Computed values

rev-vdW-DF2 gives Ru(tmm) adsorbed on Al-terminated RuAl(100) precovered with 1.9 tmm per nm² (1.07 nm² cell, tmm: trimethylenemethane) a net Bader charge of the adsorbate of -1.54 e, an adsorption-induced work function change of 0.19 eV and a harmonic ν_max of the adsorbate of 3119 cm⁻¹.
rev-vdW-DF2 predicts that CH2NC(CH3)NCH adsorbed on Ni-terminated δ-Ni2Si(100) (axes b < a < c) has a net Bader charge of the adsorbate of -0.86 e, a ΔΦ_ads at an area of 1.05 nm² per adsorbate of -1.14 eV and a harmonic ν_max of the adsorbate of 3052 cm⁻¹.
rev-vdW-DF2 predicts that CO on C-precovered Mo(110) (8.9 C/nm²) (1.12 nm² cell) (remark: the surface itself rearranges; the layer rearranges into a higher form than its reference, and a lower one may exist; the layer has a lower arrangement that the search missed; may include a further rebuilding of the surface) has a net Bader charge of the adsorbate of -1.17 e, an adsorption-induced work function change of 0.14 eV and a harmonic ν_max of the adsorbate of 1167 cm⁻¹.
r2SCAN+rVV10 gives SiMe4 adsorbed on bare AlN(10-10) (coverage 1.08 per nm², intact) (remark: at best metastable, as a reacted form is lower in r2SCAN+rVV10) a net Bader charge of the adsorbate of -0.10 e and a VL shift upon adsorption of -0.96 eV.
r2SCAN+rVV10 predicts that TiCl4 adsorbed on amorphous Al2O3 with 7.2 F per nm² (coverage 0.90 per nm², intact) (remark: partly dissociated, with a bond stretched by over 18%; one small patch, and a learned potential made the glass; the surface is metastable, as it has a lower form; a bond of the surface opens) has a net Bader charge of the adsorbate of -0.42 e and a VL shift upon adsorption of 0.15 eV.
rev-vdW-DF2 predicts that SiHF2 adsorbed on Rh(111) has a net Bader charge of the adsorbate of 0.25 e, a ΔΦ_ads at an area of 1.01 nm² per adsorbate of 0.35 eV and a harmonic ν_max of the adsorbate of 2127 cm⁻¹.
r2SCAN+rVV10 gives Zr(NMe2)4 adsorbed on α-cristobalite SiO2(101) with 4.9 single silanols per nm² (coverage 0.61 per nm², intact) (remark: at best metastable, as a reacted form is lower in r2SCAN+rVV10) a net Bader charge of the adsorbate of 0.18 e and a VL shift upon adsorption of -0.91 eV.
r2SCAN+rVV10 gives acetylacetone (enol) adsorbed on a free monolayer of MoS2, with one top S in 16 missing (coverage 0.72 per nm², intact) a net Bader charge of the adsorbate of 0.00 e and a VL shift upon adsorption of -0.23 eV.